Crystal, Case, Method, Remark, Result
the reaction SiHOC(CH3)(CHC(CH3)(O))* → SiOC(CH3)(CHC(CH3)(O))* + H* on Pt(111), -, r2SCAN+rVV10//rev-vdW-DF2, not checked against measurements, reaction energy (each species adsorbed separately) -0.10 eV
the reaction Mo(NH2)Br3* + H* → Mo(NH2)Br2* + HBr* on Mo/N-terminated β-Mo2N(001), -, r2SCAN+rVV10//rev-vdW-DF2, this method puts whole depositions too far uphill; may include the slab's own magnetism, reaction energy (each species adsorbed separately) 2.57 eV
dissociation of adsorbed CH₃N(CH₃)CH₂CH into adsorbed N(CH₃)₂ and CH₂CH on Ni/Si-terminated NiSi(010) (lattice parameters b < a < c), -, r2SCAN+rVV10//rev-vdW-DF2, not checked against measurements, reaction energy (each species adsorbed separately) -0.57 eV
"hydroxylated rutile SnO2(110), with 4.7 terminal OH and 4.7 bridging OH per nm²", "reaction O-H* + O-SnMe3* → (O)2SnMe2* + CH4 (later ligand exchange; following O-H* + SnMe4 → O-SnMe3* + CH4; the grafted Sn is bonded to one O of the surface), 1.29 nm² cell", RPBE//r2SCAN+rVV10, not checked against measurements; sensitive to the slab's thickness, "reaction energy (to the separated products) -0.54 eV; reaction energy (to the adsorbed products, before desorption) -0.48 eV; desorption energy of the gaseous product -0.06 eV"
splitting of adsorbed HCHO into adsorbed CH₂ and one oxygen adatom on the nitrogen-terminated (101̄1) plane of epsilon-phase TaN, -, rev-vdW-DF2, not checked against measurements, reaction energy (each species adsorbed separately) -1.40 eV
β-Si₃N₄(0001) surface with 6.0 NH₂ and 6.0 NH groups per nm², "etch step (*N)2TiF2 + HF(g) + H2O(g) → (*N)TiF3 + *NH + H2O(g) (HF breaking the Ti-N back bond, with H2O as the proton's relay; once the site has reacted with 1 HF; Ti in place of the reacting Si atom; the site also has a dative bond to *NH2), periodic surface cell, 1.50 nm² in area", RPBE//r2SCAN+rVV10, not checked against measurements, "reaction energy (from the separated reactants to the separated products) -0.17 eV; reaction energy (from the separated reactants to the adsorbed products, before desorption) -0.37 eV"
amorphous hydrogenated silicon carbonitride (a-SiCN:H) containing 21 at.% hydrogen (Si₄₆N₃₂C₂₆H₂₈ model), "reaction Si-N + H2 → Si-H + H-N of one molecule with one Si-N bond, 3 typical bonds, averaged", r2SCAN+rVV10, this method missed its lab check on reaction energies; the glass is a bond-switching model; this glass's gap and easiest reactions may be those of defects; many such bonds gave no path; at some sites the attacked bond doesn't fully break, "reaction energy (from the free gas and the empty glass, negative if favourable) 1.36 eV"
Al(acac)(CH₃)₂* → Al(CH₃)₂* + acac* on Ru(101̄1), acac: acetylacetonate, rev-vdW-DF2, this method puts whole depositions too far uphill, reaction energy (each species adsorbed separately) 0.58 eV